Simulation summary

At the DFT-LDA level, AlAsHNa (No. 186) shows a compression modulus of 40 GPa.
According to PET-OMat-S+D3(BJ) (machine-learned potential), AgIn2LiTe4 (No. 82) has a minimum optical phonon frequency ω_min at the Γ point (imaginary modes negative) of 27.95 cm^-1.